In<sub>4</sub>Ga<sub>2</sub>PAs<sub>5</sub> [Pm] | rev-vdW-DF2 (remark: doubtful: the k-points may have missed a band edge, or a crossing of bands) | calculated gap between filled and empty levels 0.045 eV
Ru<sub>2</sub>PtAg [Cm], neutral Pt on the Ag site, 36 atoms/cell | HSE06 | density of states within about 0.4 eV of the Fermi level 0.655 states/eV per atom
Ag<sub>3</sub>Cu<sub>4</sub> [I4mm], Zn atom occupying a Cu lattice site (site 2 of 4), 5% Zn doping | LDA | density of states within about 0.4 eV of the Fermi level 0.278 states/eV per atom
Mg<sub>3</sub>Nb<sub>2</sub>O<sub>7</sub>F [Cm], widely separated impurity pair | PBEsol (remark: doubtful: the cells may differ in a second way, such as a distortion that only some of them made, so their differences needn't come from the stated change) | interaction energy of the pair (negative for attraction) -0.079 eV